Compound  Symmetry  Theory  Remark  Heat of formation [eV atom⁻¹]
In2AlSb3  I-4m2  GGA-PBEsol  doubtful: it includes the strain energy of another functional's geometry  -0.1
ZrTaSiGe  Pmmm  PET-OMAD-S (machine-learned potential)  -  -0.4
intermetallic ScTi4TaGa8  C2/m  LDA  doubtful: it includes the strain energy of another functional's geometry  -0.5
Cd2PbSSe2  I-4m2  LDA  doubtful: it includes the strain energy of another functional's geometry  -0.4
ordered Al2S1.5Se1.5  P2/m  LDA  -  -1.0
intermetallic CoCu3  C2/m  r²SCAN  doubtful: it includes the strain energy of another functional's geometry  0.1
La2MnTiO6 (lanthanum manganese titanium oxide)  Fm-3m  GGA-PBE  doubtful: it includes the strain energy of another functional's geometry  -2.9
ordered PbS0.375Se0.625  P2/m  LDA  doubtful: it includes the strain energy of another functional's geometry  -0.5
ThPt5  P6/mmm  PET-OMat-S (machine-learned potential)  -  -0.8
Co4NiSi10  I4/mmm  r²SCAN  doubtful: it includes the strain energy of another functional's geometry  -0.4
Eu6Ir6P17  I-43m  PBE+U  -  -0.7
RuFe3Si4 (ruthenium iron silicide)  R3  PET-OMat-S (machine-learned potential)  -  -0.5
Mo2SSe3  P3m1  GGA-PBE  doubtful: it includes the strain energy of another functional's geometry  -0.7
ordered SrZr0.5Ti0.5O3  Pmm2  GGA-PBEsol  doubtful: it includes the strain energy of another functional's geometry  -3.4
InGaO3 (indium gallium oxide)  R-3  TPSS  doubtful: it includes the strain energy of another functional's geometry  -1.8
TiTaB2 (titanium tantalum boride)  R-3m  MACE-MPA-0 (machine-learned potential)  -  -0.5
CaMg4Y  P-6m2  GGA-PBEsol  -  -0.1
InAlNSb  P3m1  GGA-PBE  -  0.0
NbMo3N4 (niobium molybdenum nitride)  P-6m2  GGA-PBEsol  -  -0.8
BiSbSeTe2  Imm2  MACE-MPA-0 (machine-learned potential)  -  -0.1
Hf4Mn4P7 (hafnium manganese phosphide)  I4/mmm  GGA-PBE  -  -0.8
intermetallic MnFePtNi  P4mm  PET-OMat-S (machine-learned potential)  -  -0.1
ordered Zr0.25Ti0.75Si  P21/m  WC  doubtful: it includes the strain energy of another functional's geometry  -0.8
Nb2WCN2  Cm  vdW-DF-cx  doubtful: it includes the strain energy of another functional's geometry  -1.1